Computed values

single Cd atom on freestanding 1H-phase TaS<sub>2</sub> monolayer with two S vacancies on opposite faces at nearest sites | rev-vdW-DF2 (remark: not checked against measurements) | penetration barrier through the sheet from the landing site: 2.34 eV
amorphous InGaZnO4 with 6.9 OH per nm², reaction O-SiH2I* + H2O → O-SiH2(OH)* + HI (co-reactant's ligand exchange; following O-H* + SiH2I2 → O-SiH2I* + HI; the grafted Si is bonded to one O of the surface), 1.16 nm² cell | HSE06-D3(BJ)//r2SCAN+rVV10 (remark: r2SCAN+rVV10 missed its lab check on barriers; a higher saddle may lie on the way; a lower path may exist; one patch of a glass that a learned potential made) | barrier height with respect to an intermediate: 0.99 eV | TS energy vs. separated reactants: -0.01 eV | ΔE‡_rev (referenced to an intermediate): 1.38 eV | overall kinetic barrier for reaction and desorption (largest cumulative climb between any state and a later one): 1.55 eV
amorphous SiO<sub>2</sub> with 4.1×10¹⁴ OH/cm², reaction O-H* + HfCpCl3 → O-Hf(C5H5)Cl2* + HCl (HfCpCl3 = trichloro(cyclopentadienyl)hafnium) at a full inhibitor layer of bis(dimethylamino)dimethylsilane (bound by SiMe2(NMe2)2 + H* → SiC4H12N* + C2H7N; 2.1 per nm²), lateral cell area 1.45 nm², under 10 Pa of gas | transition-state theory on ωB97M-V//r2SCAN+rVV10 (remark: not checked against measurements; one patch of a glass that a learned potential made; the slab has a lower form; with estimated vibrations) | Arrhenius activation energy for reaction from the adsorbed state (250 °C): 0.91 eV | log10 of the rate constant from the adsorbed state in s⁻¹ at 250 °C: 2.5 | log10(k<sub>rev</sub>/s⁻¹) at 250 °C: 10.5 | log10 of the reaction probability per impingement at T = 250 °C: -8.0
tetragonal Pt<sub>2</sub>Si (diplatinum silicide) in I4/mmm, No. 139, Cl substitutional on Si | r2SCAN + defect scattering theory (remark: not checked against measurements) | direction-averaged residual resistivity per atomic percent in the dilute limit: 24.2 μΩ cm per at.% | residual resistivity increase per at.% of defects along [100], dilute limit: 30.4 μΩ cm per at.% | residual resistivity increase per at.% of defects along [001], dilute limit: 12.0 μΩ cm per at.%
Mo(NMe2)4 adsorbed on Mo(110), with half a layer of O in threefold hollows (2×1), adsorbed without dissociation, 0.89/nm² | vdW-DF2 (remark: not checked against measurements) | adsorption energy E<sub>ads</sub> (negative = exothermic): -1.73 eV
gaseous Sb(OEt), name: ethoxoantimony | PBE0-D3(BJ)//ωB97X-D3(BJ) (remark: the singlet is spin-contaminated, so the true gap is probably about twice this) | E(singlet) − E(triplet): 0.27 eV
first transition structure for hydrolytic Si–N bond scission aided by NH<sub>3</sub> in Si(OH)<sub>3</sub>-NH<sub>2</sub> (a molecular model of silicon nitride) in aqueous medium, 3 further explicit waters, etchant at 1 mol/L, associative path; at this point: Si-O forms and H transfer | ωB97M-V/SMD//B3LYP-D4 | Wiberg bond order (WBO) of the silicon–nitrogen bond to the leaving group: 0.47 | net atomic charge of the silicon centre from intrinsic atomic orbitals: 1.84 e | intrinsic atomic orbital (IAO) charge of the departing nitrogen: -0.77 e | Si-O Wiberg bond order (forming bond): 0.22
Si (elemental silicon), Sb at a substitutional site complexed with a H interstitial, spin magnetic moments of 0 and 1 μB in charge states +2 and +1, respectively | HSE (remark: one charge is never the lowest (negative U); the pair isn't bound at some charges) | mass-weighted lattice relaxation ΔQ between the +2 and +1 charge states: 0.87 amu^½ Å | maximum atomic displacement between charge states +2 and +1: 0.17 angstrom